Calculated properties

formula & symmetry & method & density [g/cm³] & energy above the lowest-energy combination of other phases [meV atom⁻¹] & atomisation energy per atom [eV/atom] & Fermi-level density of states [per eV per atom] \\
\hline
HgLa3N & Pm-3m & GGA-PBE & 7.85 & -63 & 4.41 & 0.84 \\
Rh3Ca2Si & R-3m & r²SCAN & 6.76 & -29 & 4.93 & 0.43 \\